{"formula": "Rh₂Si", "sg": "Fm3̄m", "case": "(110) surface", "xc": "r2SCAN", "E_vac − EF [eV]": 4.82}
{"formula": "PaOs3B", "sg": "Pm-3m", "case": "(110) surface", "xc": "r²SCAN+rVV10", "E_vac − EF [eV]": 4.54}
{"formula": "B₂CV₂", "sg": "R3̄m", "case": "(011̄5) surface", "xc": "r2SCAN", "E_vac − EF [eV]": 4.51}
{"formula": "CdCu₂O₄Si", "sg": "I4̄2m", "case": "(001) surface", "xc": "r2SCAN", "E_vac − EF [eV]": 4.38}
{"formula": "Bi₂In", "sg": "P3̄m1", "case": "(011̄1) surface", "xc": "r²SCAN+rVV10", "E_vac − EF [eV]": 4.10}
{"formula": "YWB4", "sg": "Cmmm", "case": "(010) surface", "xc": "r²SCAN+rVV10", "E_vac − EF [eV]": 3.51}
{"formula": "AgHgPd₂", "sg": "I4/mmm", "case": "(112) surface", "xc": "r2SCAN", "E_vac − EF [eV]": 4.68}
{"formula": "CuHfSi", "sg": "Pnma", "case": "(210) surface", "xc": "PBEsol", "E_vac − EF [eV]": 4.36}
{"formula": "FeAl (iron monoaluminide)", "sg": "P4/mmm", "case": "(102) surface", "xc": "r2SCAN", "E_vac − EF [eV]": 4.39}
{"formula": "Sc3SiSe2", "sg": "C2/c", "case": "(10-1) surface", "xc": "r2SCAN", "E_vac − EF [eV]": 3.51}
{"formula": "Co₄GaMn₂Sc", "sg": "P4/mmm", "case": "(112) surface", "xc": "r2SCAN", "E_vac − EF [eV]": 4.13}
{"formula": "GaPt", "sg": "P6₃/mmc", "case": "(202̄1) surface", "xc": "r2SCAN", "E_vac − EF [eV]": 4.50}
{"formula": "SrGe2", "sg": "I41/amd", "case": "(114) surface", "xc": "r2SCAN", "E_vac − EF [eV]": 3.42}
{"formula": "CoFe₂Ir", "sg": "Fm3̄m", "case": "(331) surface", "xc": "r2SCAN", "E_vac − EF [eV]": 4.54}
{"formula": "Al₆Ca₂Cu₃Zn₈", "sg": "R3̄m", "case": "(101̄1) surface", "xc": "PBEsol", "E_vac − EF [eV]": 4.02}
{"formula": "Nb₃W", "sg": "Fm3̄m", "case": "(110) surface", "xc": "r2SCAN", "E_vac − EF [eV]": 4.59}